We ran rev-vdW-DF2 on the reaction RhCl(CO)2* + Si* → Rh(CO)2* + SiCl* on Rh(100) (remark: this method missed its lab check; a lower path, on which other bonds change too, may exist) and found that its energy barrier measured from the isolated adsorbed reactants is 0.82 eV. We ran r2SCAN+rVV10//rev-vdW-DF2 on the reaction Ru(chd)(CO)3* + O* → Ru(chd)(CO)2* + CO2* on Ru(10-15) (chd: 1,3-cyclohexadiene) (remark: the same calculation in rev-vdW-DF2 missed its lab check; the barrier may be far too high, as the path may not begin at the reactant's lowest pose; only an estimate, as no saddle converged) and found that its energy barrier measured from the isolated adsorbed reactants is 1.41 eV. When the reaction Ir(EtCp)(cod)* + O* → Ir(cod)* + cyclo[C(CH2CH3)(O)CHCHCHCH]* on Ir(100) (cod: 1,5-cyclooctadiene) is calculated with rev-vdW-DF2 (remark: this method missed its lab check; the path may rise further; only an estimate, as no saddle converged), the energy barrier measured from the isolated adsorbed reactants is 0.42 eV. When *WO2(C2H5)Cl + *H → *WO2Cl + *C2H6 on W(110) is calculated with RPBE//rev-vdW-DF2, the energy barrier measured from the isolated adsorbed reactants is 1.79 eV. When the reaction H2O* + I* → HI* + OH* on Mo(321) precovered with 6.3 I per nm² (1.11 nm² cell) is calculated with optB88-vdW//rev-vdW-DF2 (remark: the same calculation in rev-vdW-DF2 missed its lab check on clean surfaces' barriers), the energy barrier measured from the isolated adsorbed reactants is 1.49 eV and the change in transition-state energy from the clean surface, with both energies relative to the gas is 1.72 eV. We ran RPBE//rev-vdW-DF2 on the reaction ZrCp2Cl2* + Al(C2H5)3* → Al(C2H5)3Cl* + ZrCp2Cl* on Al-terminated D023-ZrAl3(110) and found that its energy barrier measured from the isolated adsorbed reactants is 0.70 eV. We ran rev-vdW-DF2 on the surface step TiI4* + Al* → TiI3* + AlI* on the Al-terminated Al3Ti(110) surface carrying 17.1 preadsorbed Al per nm² (1.4 nm² cell) (remark: this method missed its lab check on clean surfaces' barriers; an adsorbed state may be short-lived; it may split as it lands; the surface itself rearranges; the layer rearranges into a higher form than its reference, and a lower one may exist; only an estimate, as no saddle converged) and found that its energy barrier measured from the isolated adsorbed reactants is 0.03 eV.